Simulation summary

Mg4ZnSe5 (R3m) was studied in HSE, where its volume equals 25.7 Å³ per atom.